At the r2SCAN molecular dynamics level, the recoil ejection of Cl from the surface of Si(111), with one H on each top Si atom, then modified (added HCl: 2.6 per nm²) (kick along the outward normal to the Cl atom, which has 1 Cl-Si bond to the surface and is outermost, 1.15 nm² cell at 0 K, one trajectory after a recoil of 3.997 eV) shows a potential energy gain after 12.9 fs of 0.49 eV, a potential energy gain after 23.67 fs of 1.02 eV, a potential energy gain after 39.07 fs of 1.54 eV, a potential energy gain after 65.47 fs of 2.25 eV, a potential energy gain after 98.47 fs of 2.98 eV and a potential energy gain after 212.87 fs of 3.20 eV.
At the r2SCAN molecular dynamics level, one impact of a neutral 15 eV He atom on clean W(100) surface (incident along the normal, on a line that passes 1.45 Å from W at the top and 1.35 Å from W 1.5 Å below the top, slab at 0 K, depths below the host's highest atom, negative above it) (remark: one trajectory, not a mean) shows a potential energy gain after 16.2 fs of 6.38 eV, a potential energy gain after 19.6 fs of 7.73 eV, a potential energy gain after 27.5 fs of 12.84 eV, a potential energy gain after 45.3 fs of 7.95 eV, a potential energy gain after 85.5 fs of 10.97 eV and a potential energy gain after 164.5 fs of 11.61 eV.
According to r2SCAN molecular dynamics, one impact of a neutral 6.8 eV Xe atom on clean Pt(111) surface (incident at 45° from the normal, on a line that passes 0.89 Å from Pt at the top and 1.11 Å from Pt at the top, slab at 0 K, depths below the host's highest atom, negative above it) (remark: one trajectory, not a mean) has a potential energy gain after 1.3 fs of -0.06 eV, a potential energy gain after 24 fs of -0.10 eV, a potential energy gain after 44.4 fs of -0.12 eV, a potential energy gain after 64.8 fs of 0.00 eV, a potential energy gain after 85.6 fs of 0.45 eV and a potential energy gain after 107.9 fs of 2.23 eV.